When GaS (gallium(II) sulfide) (P63mc, No. 186) is calculated with PBE+D3(BJ), the formation energy is -0.74 eV per atom. In the lab, GaS (P63/mmc) shows a formation enthalpy of -46.4 kcal/mol (298 K, combustion calorimetry).

When the (11-20) facet of AlGa2Sb3 (P3m1, No. 156) (8.8-Å-thick slab) is calculated with HSE06@PBE, the calculated smallest direct gap is 1.512 eV.

When the (11-20) facet of ordered Cd0.5Zn0.5S0.5Se0.5 (R3m, No. 160) (8.2-Å-thick slab) is calculated with PBE, the surface energy is 0.20 J/m².

When a neutral C interstitial in AuTl2 (I4/mcm) (24-atom cell) is calculated with PBEsol, the density of states within about 0.4 eV of the Fermi level is 0.395 states/eV per atom.

We ran LDA on a freestanding sheet of As2O3 (arsenic(III) oxide) (P21/c, No. 14) (layer count 2) and found that its electron affinity is 2.55 eV.

When the (110) facet of CoFeMn2 (F-43m, No. 216) (4.0-Å-thick slab) is calculated with PBE, the net magnetic moment is 2.91 μB per atom.

We ran PBE+D3(BJ) on an As-on-Se substitution in 2H-tungsten diselenide (1 out of 16) and found that its lattice constant a is 3.286 Å, its lattice constant c is 12.59 Å, its mean distance from the doped site to its 3 nearest neighbours is 2.529 Å and its change in volume per atom is -0.881 %.

When a Zn-on-In substitution in Cu3InO2 (R-3m, No. 166) (1 out of 4) is calculated with PW91, the density of states within about 0.4 eV of the Fermi level is 0.152 states/eV per atom.

We ran r2SCAN+rVV10 on PtS4Sn (P2/m, No. 10) (remark: doubtful: it includes the strain energy of another functional's geometry) and found that its formation energy is -0.56 eV per atom.

When ordered Hf0.25Ti0.75O2 (Pm, No. 6) is calculated with WC, the calculated widest gap near the Fermi level is 2.946 eV and the calculated gap between filled and empty levels is 2.946 eV.

We ran PBE on the (0001) surface of Ti (P6/mmm) (9.3 Å film) and found that its density of states within about 0.2 eV of the Fermi level is 1.085 states/eV per atom.

When the (100) facet of ordered MnSi0.5Ge0.5 (P21, No. 4) (13.7-Å-thick slab) is calculated with PBEsol, the surface energy is 1.89 J/m².

We ran HSE06 on the (0001) surface of AgCu3O2 (R-3m) (12.3 Å film) and found that its calculated band gap is 2.04 eV.

When α-germanium monoselenide (Pnma, No. 62) is calculated with PBEsol (remark: doubtful: it includes the strain energy of another functional's geometry), the formation energy is -0.23 eV per atom. Experimentally, it has a formation enthalpy of -50.3 kJ/mol (298.15 K, fluorine combustion calorimetry).

When C4TaZr3 (Pm-3m, No. 221) is calculated with PBE, the volume is 12.5 Å³ per atom.

We ran MACE-MPA-0 (machine-learned potential) on ClHLi2 (R-3m, No. 166) and found that its formation energy is -1.08 eV per atom.